Computed values

optB88-vdW on rev-vdW-DF2 geometries run on pristine Ru(0001), ordered monolayer of the phosphonic acid C4H11O3P (R-PO(OH)2 → RPO3* + H2, R = butyl), grafting density 4.54 molecules/nm², 2 per simulation cell (remark: not checked against measurements; noisy by about 0.05 eV) finished: work function Φ of the uncoated substrate = 5.32 eV
RPBE on r2SCAN+rVV10 geometries run on one Bi atom on a free-standing trigonal-prismatic (1H) WSe2 monolayer missing one Se atom from its upper face (remark: not checked against measurements) finished: top-to-bottom penetration barrier (E_b) from the as-landed adsorbed state = 7.40 eV, penetration barrier from below, relative to the landing site = 5.42 eV
HSE06 on r2SCAN geometries run on a-InZnO (In:Zn = 1:1), O atom (bonded to 3 In; 2.10 Å from the defect) at an O vacancy (charge +2; the missing O was bonded to 3 In and 1 Zn; nearest metals In at 2.1 Å, Zn at 2.5 Å, In at 2.6 Å, In at 2.6 Å and In at 3.5 Å) (remark: such values missed their lab check; a learned potential made the glass; includes a lasting rearrangement of the glass) finished: ¹⁷O C_Q = 5.08 MHz
r2SCAN+rVV10 run on one Pd atom on substrate-free monolayer 1H-MoTe2 with one vacant Mo site, at the top of the penetration barrier finished: distance from the sheet's mid-plane = 2.10 Å, net atomic charge of Pd from Bader analysis = -0.22 e, atomic moment of palladium by Hirshfeld analysis = 0.01 μ_B, total spin moment M_tot = 2 μ_B, shortest palladium–tellurium distance = 2.47 Å, sheet deformation energy = 0.97 eV
r2SCAN molecular dynamics run on C (Fd-3m), C PKA, 4 C nearest neighbours, 184-atom supercell at 0 K, initial velocity ~3° from [110] and 37° from the vector to one of those neighbours, aimed to miss the C atom 2.5 Å ahead by 0.1 Å (remark: not checked against measurements; from the kinematics of one head-on collision with a free atom) finished: threshold H ion energy for any lasting displacement damage = 206 eV, threshold He ion energy for any lasting displacement damage = 78.7 eV, threshold B ion energy for any lasting displacement damage = 59.2 eV, threshold F ion energy for any lasting displacement damage = 62.2 eV, threshold Ar ion energy for any lasting displacement damage = 83.0 eV, threshold As ion energy for any lasting displacement damage = 124 eV
RPBE//r2SCAN+rVV10 run on mixed H/F-terminated Si(110), made from the one-H-per-top-Si-atom surface by replacing 0.8 H per nm² with F, reaction H(surface) + 1/2 F2(g) → F(surface) + 1/2 H2(g), periodic surface cell, 1.25 nm² in area (remark: r2SCAN+rVV10 missed its lab check on metals) finished: integral reaction energy at this coverage, averaged from zero coverage = -3.54 eV
r2SCAN meta-GGA run on one N atom replacing one O atom in a-InGaZnO4 at a reduced density of 5.24 g/cm³, original site bonds O–Ga 1.83 Å, O–Zn 1.98 Å, O–In 2.05 Å, E_F = E_CBM, chemical potentials from ½N2 and ½O2 (remark: a learned potential made the glass; not checked against measurements, and a related check on crystals missed; one site in one model; the holes would rather be in the valence band) finished: energy required to form the defect in charge state +1 = 6.17 eV
binary-encounter-Bethe (BEB) theory on Hartree-Fock orbitals with an ωB97M-V threshold run on gaseous Zn(OSiH3), name: (siloxo)zinc (remark: not checked against measurements) finished: 10 eV total electron ionisation (EI) cross-section = 0.121 Å², 12 eV total electron ionisation (EI) cross-section = 0.431 Å², 15 eV total electron ionisation (EI) cross-section = 1.38 Å², 20 eV total electron ionisation (EI) cross-section = 3.18 Å², 30 eV total electron ionisation (EI) cross-section = 5.70 Å², 50 eV total electron ionisation (EI) cross-section = 7.73 Å²
rev-vdW-DF2//r2SCAN+rVV10 run on otherwise H-covered 4H-SiC(0001) with bilayer steps, reaction C2H2(g) → C2H2* (addition to dangling bonds; one C atom bonds to each site) at two neighbouring atoms of a step's edge (bare C and bare C), 2.62 nm² cell (remark: r2SCAN+rVV10 missed its lab check on barriers; a spin crossing wasn't calculated) finished: activation energy from the adsorbed state = 0.29 eV, transition-state energy relative to the separated reactants = 0.09 eV, barrier for the reverse reaction = 4.26 eV, overall energy barrier (largest rise from any state to a later one) = 0.29 eV
r2SCAN meta-GGA run on monoclinic (P21/c) HfO2 with Si on 6.25% of the cation sites and uncompensated vacancies on 3.12% of the O sites, stress-free, one quasi-random Hf30Si2O62 cell (remark: not checked against measurements) finished: orientationally averaged static dielectric constant, clamped cell = 17.4, mean optical dielectric constant = 4.64, smallest principal component of the clamped static dielectric tensor = 15.2, intermediate principal value of the clamped static dielectric tensor = 17.5, highest principal component of the static clamped-strain permittivity = 19.6
LDA on r2SCAN+rVV10 geometries run on scandium replacing aluminum paired with a vacancy of nitrogen at the 180-degree domain wall on (10-10) in wurtzite AlN, zigzag 180° wall of IDB* type, supercell charge +1, defect coordinates (0.333, 0.667, 0), (0.333, 0.667, 0.5) in the cell of the non-polar parent, A = 93 Å² per defect (remark: not checked against measurements; uncorrected for its images' field, which can attract the wall) finished: defect-to-DW binding energy (positive means attraction) = 0.246 eV, energy difference between the two domains (absolute value) = 0.195 eV
optB88-vdW//rev-vdW-DF2 run on the reaction Al(N(CH3)2)Cl* → AlCl* + N(CH3)2* on Al-terminated Al3Ti(110) (remark: this method puts whole depositions too far uphill) finished: reaction energy at infinite separation of the adsorbed species = 0.46 eV